{"formula": "Al2Te2ClI", "sg": "Cm", "xc": "HSE06+D3(BJ)", "computed widest gap near the Fermi level [eV]": 2.629, "computed gap between filled and empty levels [eV]": 2.629}
{"formula": "K5PdO2I", "sg": "P4/mmm", "case": "point defect Sr_K (14-fold site), 1/20 substitution", "xc": "DFT-HSE06", "substitution energy [eV]": -0.35}
{"formula": "Ta4Mn", "sg": "I4/m", "case": "(101) slab, d_slab = 8.6 Å", "xc": "DFT-r2SCAN", "density of states within about 0.2 eV of the Fermi level [states/eV per atom]": 0.896}
{"formula": "Ag2ZnGeTe4", "sg": "I-42m", "case": "point defect Bi_Te, 1/16 substitution", "xc": "r2SCAN+D3(BJ)-ATM", "substitution energy [eV]": 1.12}
{"formula": "LaSnSe", "sg": "I4/mmm", "case": "(100) surface, 6.3 Å film", "xc": "DFT (LDA)", "density of states within about 0.2 eV of the Fermi level [states/eV per atom]": 0.586}
{"formula": "Nb4Mn6SiGe", "sg": "P-3m1", "xc": "PBEsol+DMFT", "computed band gap [eV]": 0.00}
{"formula": "Ir4Ni5", "sg": "I4/mmm", "case": "(110) slab, d_slab = 22.0 Å", "xc": "DFT-PBEsol", "surface energy [J/m²]": 2.87}
{"formula": "NbPt6Ni2", "sg": "C2/m", "xc": "DFT-PBEsol", "density of states within about 0.2 eV of the Fermi level [states/eV per atom]": 0.960, "shear modulus (Hill average) [GPa]": 97.80, "Young's modulus (Hill average) [GPa]": 261.6, "Poisson's ratio (Hill average)": 0.337, "longitudinal speed of sound in a polycrystal [km/s]": 4.722, "transverse speed of sound in a polycrystal [km/s]": 2.339}